Simulation summary

r2SCAN predicts that Ti substituting for Ru at the RuAl(110)/Si-terminated 3C-SiC(111) coincidence interface (ground-state solute site, one solute per 1.64 nm² of interface, lattice-matched at 13:20 surface cells with a 16.1° twist, SiC strained by 0.8% and -1.3%) (remark: an idealized interface, with no sites tried inside the SiC; the host has moments that may be an artifact) has a distance from the Ti solute to the nearest C atom of 2.44 Å, a distance from the Ti solute to the nearest Ru atom of 2.62 Å, a distance from the Ti solute to the nearest Si atom of 2.63 Å, a distance from the Ti solute to the nearest Al atom of 2.64 Å, a Q_Bader(Ti solute) of 1.23 e and a magnetic moment of the Ti solute (Hirshfeld) of 0.00 Bohr magnetons.